Simulation summary

formula  symmetry  system  theory  result
Zr3Ge3N8  No. 174  -  PET-OMAD-S+D3(BJ) (machine-learned potential)  elastic constant C11 53.63 GPa; elastic constant C12 67.00 GPa; elastic constant C13 35.68 GPa; elastic constant C33 244.5 GPa; elastic constant C44 27.17 GPa
Sn3Ge3Si4  No. 44  +1.5% axial strain in the [010] direction  SevenNet-0 (machine-learned potential)  energy relative to the unstrained cell 0.929 meV/atom; uniaxial stress, positive in tension 0.776 GPa
FeCoNi  P3m1  +3.6% shear strain between [0001] and [1-100]  r2SCAN meta-GGA  density of states within about 0.2 eV of the Fermi level 0.889 states/eV per atom; mean Fermi velocity 3.283 10⁵ m/s; spin polarisation near the Fermi level -69.28 %; largest spin moment on one atom 2.894 μB
Nb2CaBaO6  No. 123  ε_biax = -3% in the (001) plane, all other strains zero  GGA-PBEsol  density of states within about 0.2 eV of the Fermi level 0.235 states/eV per atom; energy relative to the unstrained cell 37.93 meV/atom; mean in-plane stress, positive in tension -16.68 GPa
ZrAl2BaO6  No. 11  -  GGA-PBEsol  lattice constant a 5.309 Å; lattice constant b 9.687 Å; lattice constant c 5.391 Å; density 4.534 g/cm³; mean distance to the nearest neighbour 1.871 Å; β of the conventional cell 90.40 °
Sn2TiS2Se4  No. 156  +2% axial strain in the [11-20] direction  PBE+D3(BJ)  mean transverse strain -0.550 %
WHf4Si5  No. 166  under an applied pressure of 3 GPa  GGA-PBEsol  density of states within about 0.2 eV of the Fermi level 0.299 states/eV per atom
Hg5SSe2Te2  No. 160  -  GGA-PBEsol  bulk modulus 48 GPa